| formula | case | functional | length of the new silicon–nitrogen bond in the reaction product [Å] |
|---|---|---|---|
| β-Si3N4(0001) slab with 6.0 NH2 and 6.0 NH surface sites per nm² | reaction N-SiF3* + NH3 → N-SiF2(NH2)* + HF (co-reactant's ligand exchange; following N-H* + SiF4 → N-SiF3* + HF; the grafted Si is bonded to one NH of the surface), A_cell = 1.50 nm² | r2SCAN+rVV10 | 1.68 |